Crystal  System  Functional  Remark  Result
a free-standing (-111) film of 6 cation layers cut from monoclinic (P21/c) HfO2  with 2 H2O taken up on each face, doped with 2 N for O and 1 O vacancy per 44 Å² cell, dopants in the second cation layer  r²SCAN+rVV10  not checked against measurements  mean N–cation coordination number 4; average N bond length 2.120 Å; mean net atomic charge of N from Bader analysis -1.69 e; shortest distance from O vacancy to N 2.25 Å; minimum distance between nitrogen atoms 3.69 Å; mean change in the vectors of bonds distant from the dopant sites 0.00 Å
freestanding ZrO₂ membrane with (001) faces and 6 cation layers, derived from the antipolar orthorhombic Pbca polymorph  indexed on a 10.1 × 5.3 × 5.1 Å cell, bare, doped with 2 N for O and 1 O vacancy per 53 Å² cell, dopants in the outermost cation layer  r²SCAN+rVV10  not checked against measurements; includes a lasting rearrangement of the host  mean N–cation coordination number 4; average N bond length 2.155 Å; mean net atomic charge of N from Bader analysis -1.68 e; minimum distance between nitrogen atoms 5.17 Å; closest N-to-O-vacancy distance 2.08 Å; mean change in the vectors of bonds distant from the dopant sites 0.02 Å